Calculated properties

Q: What does vdW-DF-cx give for a 2D sheet of GeBi2Te4 (R-3m, rhombohedral) (2 layers)?
A: The cleavage energy is 0.38 J/m².

Task: estimate the PBE+D3(BJ) result for a sheet of ScSbSeTe2 (R3m) (1 layer).
Answer: cleavage energy 0.59 J/m²

Q: What does rVV10 give for a 2D sheet of C (R-3m, rhombohedral) (2 layers)?
A: The cleavage energy is 0.45 J/m².

Q: What does PBE+D3(BJ) give for a sheet of gamma-GaSe (R3m) (2 layers)?
A: The cleavage energy is 0.31 J/m².

Q: What does rev-vdW-DF2 give for a 2D sheet of Fe2PCl (P4mm, tetragonal) (2 layers) (remark: doubtful)?
A: The cleavage energy is 0.46 J/m².

Q: What does rev-vdW-DF2 give for a 2D sheet of CrMnP2S6 (C2, monoclinic) (2 layers)?
A: The cleavage energy is 0.32 J/m².

Q: What does DFT (LDA) give for a sheet of WSeTe (P-3m1) (3 layers)?
A: The cleavage energy is 0.23 J/m².

Task: estimate the PBE+D3(BJ) result for a 2D sheet of MoSTe (R3m, rhombohedral) (5 layers).
Answer: cleavage energy 0.87 J/m²